Formula  Symmetry  Functional  Remark  Energy of formation [eV per atom]
In2BAlAs4  R3m  HSE06  -  -0.10
Ta$_{2}$In  I4/mmm  RPA@r²SCAN  -  0.08
RbScCdF$_{6}$  P312  LDA  -  -3.25
WMoGeSi$_{3}$  Amm2  PBEsol  -  -0.41
HfSiC$_{2}$  R3m  HSE06  doubtful: it includes the strain energy of another functional's geometry  -0.07
CsRb$_{5}$Cl$_{2}$Br$_{4}$  C2/m  HSE06  -  -1.98
Mg3RhAl3Si2  P-62m  r2SCAN  -  -0.36
LaCuAl$_{6}$  P4/mmm  r2SCAN  -  -0.32
Sr$_{2}$CaWO$_{6}$  C2/m  PBEsol  -  -2.88
CoB  Pnma  TM  doubtful: it includes the strain energy of another functional's geometry  -0.46
YSc2AlN4  Pm  SevenNet-l3i5 (machine-learned potential)  -  -1.56
RbSnAs  R3m  rMS-RPBEl  -  -0.35
Ga$_{4}$Al$_{3}$N$_{4}$As$_{3}$  R3m  HSE06  doubtful: it includes the strain energy of another functional's geometry  -0.29
Ra$_{2}$TlTaO$_{6}$  Fm-3m  LAK  -  -2.66
BaCaCd$_{2}$Ag$_{2}$  P-3m1  r2SCAN  -  -0.33
Hf$_{2}$ZrTe$_{3}$H$_{6}$  Cm  LDA  doubtful: it includes the strain energy of another functional's geometry  -0.72
MgTa$_{2}$C  R3m  PBEsol  -  -0.33
Ba$_{2}$Pb$_{3}$SnS$_{6}$  C2  SCAN  doubtful: it includes the strain energy of another functional's geometry  -1.18
SrCuP  P-6m2  LDA  -  -0.88
Mn$_{2}$AlGe  I4mm  RPA@PBEsol  doubtful: it includes the strain energy of another functional's geometry  -0.18
AgCu$_{2}$  Immm  WC  doubtful: it includes the strain energy of another functional's geometry  0.10
Ti$_{6}$Mo$_{2}$Cu$_{3}$Ni  I4mm  AM05  doubtful: it includes the strain energy of another functional's geometry  -0.13
MgSbS$_{2}$Br  C2/m  PBEsol  -  -0.96
RaAu$_{2}$Br$_{6}$  Immm  r2SCAN  -  -1.05
ordered Zr$_{3}$Se$_{0.5}$S$_{1.5}$  Amm2  HSE06+D3(BJ)  -  -1.50
LaIrSi$_{3}$  I4mm  r2SCAN  -  -0.90
SrLaAgIn  F-43m  PET-OMAD-S (machine-learned potential)  -  -0.37
Nb2AlMo  P4/mmm  HSE06  doubtful: it includes the strain energy of another functional's geometry  -0.22
CaAgBi  F-43m  r²SCAN-L  -  -0.56
Ag2B2SeTe3  C2  MACE-MPA-0 (machine-learned potential)  -  0.15
NbRh2Cu  P4/mmm  PET-OMat-S (machine-learned potential)  -  -0.34
Na$_{2}$PdO$_{2}$  R-3m  PBEsol  -  -0.70